DFT results

Calculations on a SrLaO4(0 1 0) slab in #8 (8.1 Å thick) with r2SCAN yield a work function φ of 4.44 eV.
Calculations on an atomically thin sheet of Sb2STe2 with rSCAN (remark: doubtful) yield an E_vac − E_VBM of 5.63 eV.
Calculations on UTi2O6 in C2/m with PBEsol yield a largest on-site spin moment of 1.367 μB.
Calculations on the neutral point defect V_{In} (site 4 of 4) in ordered InSe0.75S0.25 in #156 (32 atoms per supercell) with rev-vdW-DF2 (remark: doubtful) yield a total magnetization of the cell of 0.493 μB and a largest on-site spin moment of 0.049 μB.
With WC, we obtain for the point defect Cu_{Mn} in MnAu4Al2 in #139 (1 out of 4) (remark: doubtful: it includes the strain energy of another functional's geometry) a substitutional energy of 0.04 eV.
Calculations on a CsAcS2(11-20) slab in #160 (6.6 Å thick) with HSE06 yield a γ_surf of 0.59 J/m2.
With r2SCAN+rVV10, we obtain for the point defect Br_{O} (2-fold site) in wolframite-type InVO4 in #13 (1 out of 16) a calculated E_LUMO − E_HOMO of 0.747 eV.
Calculations on a Zr3Ta2C5(1 0 0) slab in #12 (4.7 Å thick) with HSEsol (remark: doubtful: it includes the strain energy of another functional's geometry) yield a γ_surf of 4.78 J/m2.
With TM, we obtain for the point defect In_{Si} in chalcopyrite ZnSiAs2 in #122 (1 out of 8) (remark: doubtful: it includes the strain energy of another functional's geometry) a substitutional energy of 0.71 eV.
Calculations on a Co2NiAl5(1 0 0) slab in #107 (4.0 Å thick) with r2SCAN+rVV10 yield a work function φ of 4.61 eV.
With PBEsol, we obtain for C substituting for Si in ZrSiO4 in I41/amd (1 in 6) a substitutional energy of 5.62 eV.
With HSE06+D3(BJ), we obtain for the neutral point defect Vac_{Se} (site 2 of 2) in Mo3VS6Se2 in #8 (vs. pure elements, 24 atoms/cell) (remark: doubtful: it includes the strain energy of another functional's geometry) a formation energy E_f of 3.59 eV.
With r2SCAN, we obtain for the point defect Y_{Ba} (site 1 of 2) in Ba2ZnO3 in #15 (1 out of 8) a substitutional energy of 0.33 eV.
With r2SCAN+D3(BJ), we obtain for 1T-SiTe2 (remark: doubtful) a mean density of states in a window of roughly ±0.4 eV centred on E_F of 0.347 states/eV per atom.
With HSE06, we obtain for Sc2In2TeSe3 in R3m a calculated band-gap energy of 1.02 eV.
With r2SCAN, we obtain for the point defect Co_{Cr} in NaCrSe2 in #164 (1 out of 9) a substitutional energy of 1.84 eV.
Calculations on CaZnP in C2/m with PBEsol yield a polycrystalline transverse sound velocity of 2.934 km/s and a Debye temperature Θ_D from the average sound velocity of 355.6 K.
With HLE16, we obtain for the neutral point defect V_{In} in ordered In0.5Al0.5As0.5Sb0.5 in #31 (32 atoms per supercell) (remark: doubtful: the moment doesn't fit the electron count, so bands are partly filled on this k-mesh) a total magnetization of the cell of 1.892 μB and a largest on-site spin moment of 0.395 μB.
Calculations on a Mg6Ir2Rh(0001) slab in #164 (8.4 Å thick) with vdW-DF2 (remark: doubtful: it includes the strain energy of another functional's geometry) yield a γ_surf of 0.87 J/m2.
With LDA, we obtain for Mg2YGa4 in #15 a mean density of states in a window of roughly ±0.4 eV centred on E_F of 0.409 states/eV per atom.
With HSE06, we obtain for V3W3Mo2 in #71 a calculated band-gap energy of 0.00 eV.
With LAK, we obtain for S substituting for O (site 1 of 3) in Mg3V2O8 in Cmce (1 in 16) (remark: doubtful: it includes the strain energy of another functional's geometry) a substitutional energy of 4.39 eV.
With r2SCAN, we obtain for In2SbBi in #122 a unit-cell parameter a of 6.660 angstrom and a cell length c of 13.30 angstrom.
With PET-OMat-S (machine-learned potential), we obtain for Ba2Pd6CuP in #166 an E_form of -0.50 eV per atom.
Calculations on the point defect Co_{Cu} in BaCuBiSe3 in #2 (1 out of 6) with r2SCAN yield a total magnetization of the cell of 2 μB and a largest on-site spin moment of 1.897 μB.
Calculations on ordered UNI0.75Cl0.25 in #107 with SevenNet-l3i5 (machine-learned potential) yield a cell volume per atom of 25.3 Å^3/atom.
Calculations on Na5HCl4 in #166 with PBEsol+D3 yield a m_h* (harmonic average over directions) of 2.507 m₀.
Calculations on the point defect Ir_{Si} in 2H-SiC (x_Ir = 4.17%) with PBEsol yield a total magnetization of the cell of 1 μB and a largest on-site spin moment of 0.223 μB.
Calculations on a GaAl4N2As3(11-20) slab in #160 (5.5 Å thick) with HSE06 (remark: doubtful: the cells may differ in a second way, such as a distortion that only some of them made, so their differences needn't come from the stated change) yield a calculated band-gap energy of 1.24 eV.
Calculations on TiNbNi2Si4 in #99 with MS-PBEl yield a mean density of states in a window of roughly ±0.4 eV centred on E_F of 0.635 states/eV per atom.
With HSE06, we obtain for Ti substituting for Cr in Nb3Cr in Fm-3m (1 in 8) a mean density of states in a window of roughly ±0.4 eV centred on E_F of 0.967 states/eV per atom.
Calculations on a Cr8Ru5(10-11) slab in #166 (3.9 Å thick) with r2SCAN yield a ⟨d_NN⟩ of 2.289 angstrom, a distance between the top and bottom atomic planes of the slab of 2.944 angstrom and a minimum distance between any two atoms of 2.211 angstrom.